Off-center substitutional F at the Ni site in Ni2Si (nickel silicide) (Pnma, No. 62) (Ni 4c site with nearest-neighbor Si at 2.29 Å) was studied in RPBE (remark: not checked against measurements), where its formation energy above that of the most favorable F site, at the Ni-rich extreme where the formation energy of a native defect falls to zero equals 0.70 eV, its formation energy above that of the most favorable F site, at the Si-rich extreme where the formation energy of a native defect falls to zero equals 0.00 eV and its defect formation energy relative to the lowest-energy F site, with chemical potentials halfway between their extremes equals 0.00 eV.